Computed values

[PET-MAD-S 1.6 (machine-learned potential)] Ti10Zn8GaGe (space group I4/mmm): bulk modulus = 109 GPa